| compound | space group | method | enthalpy of formation [eV/atom] |
|---|---|---|---|
| FeSb3O6 | Cmc21 | r2SCAN+U | -1.38 |
| K2Pt(CN)6 | #162 | r2SCAN+rVV10 | 0.00 |
| BiGaO4 | #65 | hybrid DFT (HSE06) | -1.17 |
| CsZr2Br9 | #13 | r2SCAN+rVV10 | -1.71 |
| SbXe8I7F56 | I4 | r2SCAN+rVV10 | -1.47 |
| ScNb2Si2 | #127 | DFT (r2SCAN) | -0.76 |
| LaIrIn4 | Cmcm | DFT (r2SCAN) | -0.57 |
| CuSc16Ge7Se32 | P-43m | HSEsol | -1.40 |
| ordered ZnSnAs0.5P1.5 | #5 | r2SCAN+rVV10 | -0.26 |
| Sb2TeSe2 | R-3m | r2SCAN+D4 | -0.19 |
| Tl2SrTe2 | R-3m | r2SCAN+rVV10 | -0.99 |
| ScInTe2 | #166 | r2SCANh | -1.03 |